Computed values

When the V_Sr× defect (12-fold site) in Sr₃Pd₄Sb₄ [Pmmm, #47] (33-atom supercell, referenced to the pure elements) is calculated with hybrid DFT (HSE06) (remark: doubtful: it includes the strain energy of another functional's geometry), the formation energy is 3.90 eV.